Calculated properties

FrAg₂CuSe₂ (space group C2/m), Pb_Ag center, sublattice concentration 1/8 / DD-r2SCANH / calculated gap between the highest occupied and lowest unoccupied levels: 1.408 eV / net magnetic moment of the simulation cell (spin only): 1 μ_B / highest spin magnetic moment among all atomic sites: 0.243 μ_B
hexagonal perovskite Ba₃LaRu₂O₉, Ruᵢ (q = 0) center, 30-atom supercell / r2SCAN+rVV10 / calculated gap between the highest occupied and lowest unoccupied levels: 0.000 eV
BaUSi2O8 (space group Cmcm), Sb substituting for Si, 1 in 4 / hybrid DFT (HSE06) / calculated gap between the highest occupied and lowest unoccupied levels: 1.765 eV / net magnetic moment of the simulation cell (spin only): 1 μ_B / highest spin magnetic moment among all atomic sites: 0.337 μ_B
2H beta-gallium selenide, Ge_Se center, sublattice concentration 1/16 / hybrid DFT (HSE06) / calculated gap between the highest occupied and lowest unoccupied levels: 0.784 eV
Cd₂Hg₃Zn₂Te₇ (space group P1), Ga_Hg center (site 3 of 3), sublattice concentration 1/6 / optB88-vdW / calculated gap between the highest occupied and lowest unoccupied levels: 0.000 eV
Fr2ZnTe2 (space group C2/c), Bi substituting for Te, 1 in 12 / DD-r2SCANH / calculated gap between the highest occupied and lowest unoccupied levels: 1.850 eV / net magnetic moment of the simulation cell (spin only): 1 μ_B / highest spin magnetic moment among all atomic sites: 0.373 μ_B
In₂Ga₄PAs₅ (space group P3m1), Pb_In center (next to 1 As and 3 P), sublattice concentration 1/8 / DSH / calculated gap between the highest occupied and lowest unoccupied levels: 0.000 eV
In₃Ga₃PSb₅ (space group Cm), B_Ga center (site 1 of 3), with 16.7% boron / DFT-PBEsol / calculated gap between the highest occupied and lowest unoccupied levels: 0.000 eV